[r²SCAN] F-doped ZnO (P63mc, 1.39% of O sites substituted, 5.9×10²⁰ cm⁻³), periodic array of neutral dopants, at the undoped r2SCAN lattice, no spin-orbit coupling (remark: not checked against measurements): Fermi level above the conduction band edge = 0.863 eV
[r²SCAN] β-Ga2O3 (C2/m) with W on 1.67% of the Ga sites (6.3×10²⁰ cm⁻³), periodic array of neutral dopants, site beside 6 O, at the undoped r2SCAN lattice, site symmetry m, no spin-orbit coupling (remark: not checked against measurements; dopant states pin the Fermi level, so the carrier count is an estimate): Fermi level above the conduction band edge = 0.364 eV